Crystal  System  Method  Remark  Distance between Ag and its nearest neighbor Te in the +1 charge state [angstrom]  off-center displacement of Ag (charge state +1) [angstrom]  Distance between Ag and its nearest neighbor Te in the 0 charge state [angstrom]  off-center displacement of Ag (charge state 0) [angstrom]  Distance between Ag and its nearest neighbor Te in the -1 charge state [angstrom]  off-center displacement of Ag (charge state -1) [angstrom]
2H-MoTe₂  Ag_Mo  DD-RSH-CAM  this charge state isn't settled  2.76  0.01  2.69  0.53  2.67  0.55